MgIr4Ga3 [R-3m] / r2SCAN meta-GGA / bulk modulus: 227 GPa